formula & space group & theory & remark & formation energy [eV per atom] \\
\hline
PtTiS4 & No. 10 & PET-OMat-S (machine-learned potential) & doubtful: it includes the strain energy of another functional's geometry & -0.73 \\
Ta6CN5 & No. 10 & r²SCAN & - & -0.95 \\
LiCo2Ga3O8 & Pmna & PBE+U & - & -1.95 \\
TaRuO4 & No. 14 & PBEsol & - & -1.90 \\
InCuAg2 & No. 119 & MACE-MPA-0 (machine-learned potential) & - & 0.02 \\
Cd2HfSnO6 & C2/m & r²SCAN & - & -2.19 \\
PbGe2Te3 & No. 71 & MACE-MPA-0 (machine-learned potential) & - & -0.18 \\
Ga2Li & No. 191 & PBEsol & - & -0.25 \\
Cu2HgCa3O6 & No. 10 & PBE & - & -1.61 \\
RuAl2 & Fddd & PBEsol & doubtful: it includes the strain energy of another functional's geometry & -0.68 \\
FeCo2Ni3 & P2/m & MACE-MPA-0 (machine-learned potential) & - & -0.02 \\
VHfTe4 & No. 10 & rev-vdW-DF2 & - & -0.54 \\